Simulation summary

| crystal | symmetry | case | functional | result |
|---|---|---|---|---|
| HfTiN2 | P4/mmm | under +2% of biaxial strain in the (001) plane | PBEsol | density of electronic states g(E) within roughly 0.4 eV on either side of the Fermi level 0.407 states/eV per atom |
| B3InP2Sb2 | Pm | selenium on the antimony site (Se(Sb)) (3-fold site), 12.5% Se | PBE | density of electronic states g(E) within roughly 0.4 eV on either side of the Fermi level 0.251 states/eV per atom |
| ordered Ta0.5Nb0.5C | P4/mmm | - | PET-OMat-S (machine-learned potential) | atomic volume 11.3 Å^3/atom |
| orthorhombic O3TiY (100) surface | - | 8.6 Å film | PBE | magnetic moment per atom 0.20 μB/atom |